* hydroxylated α-Al₂O₃(0001) surface with 15.3 nm⁻² of bridging OH, reaction O-H* + O-Ta(NtBu)(NEt2)2* → (O)2Ta(NtBu)(NEt2)* + HNEt2 (later ligand exchange; following O-H* + Ta(NtBu)(NEt2)3 → O-Ta(NtBu)(NEt2)2* + HNEt2; the grafted Ta is bonded to one O and two OH of the surface), 1.37 nm² supercell: r²SCAN+rVV10 (remark: charges from the smooth valence density) Bader partial charge q of the O reaction center in the transition state -1.52 e, Bader partial charge q of the H reaction center in the transition state 0.56 e, Bader partial charge q of the Ta reaction center in the transition state 2.60 e, Bader partial charge q of the N reaction center in the transition state -1.25 e
* a-SiO₂ slab with a surface OH concentration of 4.1 per nm², reaction O-H* + O-GeMe3* → (O)2GeMe2* + CH4 (later ligand exchange; following O-H* + GeMe4 → O-GeMe3* + CH4; the grafted Ge is bonded to one O of the surface), 1.45 nm² supercell: r²SCAN+rVV10 (remark: one patch of a glass that a learned potential made; charges from the smooth valence density) Bader partial charge q of the O reaction center in the transition state -1.51 e, Bader partial charge q of the H reaction center in the transition state 0.20 e, Bader partial charge q of the Ge reaction center in the transition state 1.82 e, Bader partial charge q of the C reaction center in the transition state -0.26 e